Simulation summary

compound; symmetry; system; method; remark; result; experiment
ZrSiO4; Cmmm; at 12 GPa; PBEsol; -; softest optical mode frequency at q = 0 (negative if unstable) 80.83 cm⁻¹; -
TaReSe4; P-6m2; at 1 GPa; PBEsol; -; DOS within ~0.2 eV of EF 0.774 states/eV per atom; -
TiS2; -; 2D sheet; PBE; doubtful: the gap is so narrow that the bands may be crossed or inverted; calculated band gap 0.05 eV; -
RbSn2AsBr2; P-6m2; -; r2SCAN; -; bulk modulus B 30 GPa; -
InGaSe2; -; 2D sheet, biaxially strained in plane by -0.75%; rev-vdW-DF2; doubtful; valence band maximum below the vacuum level 6.22 eV; -
MgO; P42/mnm; lattice fixed to that of ZnO; PBEsol; -; "C33 211.7 GPa; C44 42.40 GPa; νH 0.379"; unstrained MgO (rock salt, Fm-3m): Poisson's ratio = 0.18 (293 K)
HfSSe; R3m; -1% [1-100] uniaxial strain; PBE; -; "c lattice constant 18.34 Å; ρ 6.508 g/cm3; mean NN distance 2.597 Å; smallest first-neighbour distance of hafnium 2.550 Å; longest Hf–neighbour distance in the first coordination sphere 2.696 Å; mean ε_trans 0.222 %"; -
Hf3SiO8; C2/m; -; PBE; doubtful; ε(0) 44.0; -